Calculated properties

With r2SCAN+rVV10, we obtain for a substrate-free ZrO$_{2}$ film 10 cation layers thick, cut parallel to the (100) plane of the tetragonal P42/nmc crystal (indices defined for lattice constants 3.6, 3.6, 5.2 Å, nothing adsorbed) (remark: not checked against measurements; it may have no barrier to the lower form; only metastable) a surface stress σ$_{s}$ parallel to the 5.20 Å side of the cell (+ tensile, − compressive) of 1.42 N/m, a surface stress perpendicular to the 5.20 Å cell edge (tensile positive) of 8.45 N/m and a magnitude of the surface shear stress along the 5.20 Å cell edge of 0.11 N/m.

With r2SCAN+rVV10, we obtain for a freestanding (11-20)-oriented film of wurtzite ZnO (P63mc, 3 cation layers thick) (zero adsorbate coverage) (remark: not checked against measurements) a surface stress σ$_{s}$ parallel to the 5.20 Å side of the cell (+ tensile, − compressive) of -0.57 N/m, a surface stress perpendicular to the 5.20 Å cell edge (tensile positive) of 0.05 N/m and a magnitude of the surface shear stress along the 5.20 Å cell edge of 0.00 N/m.

Calculations on a free-standing (100) slab of nonpolar orthorhombic (Pbcn) HfO$_{2}$ with 8 cation layers (indices defined for lattice constants 4.9, 5.7, 5.2 Å, nothing adsorbed) with r2SCAN+rVV10 (remark: not checked against measurements) yield a surface stress σ$_{s}$ parallel to the 5.20 Å side of the cell (+ tensile, − compressive) of -3.72 N/m, a surface stress perpendicular to the 5.20 Å cell edge (tensile positive) of -0.48 N/m and a magnitude of the surface shear stress along the 5.20 Å cell edge of 0.00 N/m.